First-principles data

formula & space group & functional & result \\
\hline
Sn$_2$SiGe$_3$Se$_{12}$ & P1 & PBEsol & average volume per atom 27.3 Å^3/atom \\
CuNi$_6$Mn & P4/mmm & r2SCAN+rVV10 & average volume per atom 10.8 Å^3/atom \\
Cu$_2$PdSc$_2$ & I4/mmm & r²SCAN & cell length a 3.309 Å; length of lattice vector c 14.68 Å; calculated density 6.679 g/cm3; mean distance to the closest neighbouring atom 2.687 Å \\
GaFe$_2$ & P-3m1 & PBEsol & E$_f$ -0.13 eV per atom \\